(110) RuPt3 surface (P4/mmm, #123), 5.8 Å film by PET-MAD-S 1.6 (machine-learned potential) => surface energy σ 2.26 J m⁻²
In2Ga2S3Se3 (C2), (100) surface, 19.0 Å film by HSE06 (remark: doubtful: it includes the strain energy of another functional's geometry) => surface energy σ 0.26 J m⁻²